Simulation summary

With DFT-PBEsol, we obtain for As1 C4 Hf1 Ta2 Ti2 (space group P63/mmc) a total magnetic moment per atom of 0.0 μ_B/atom.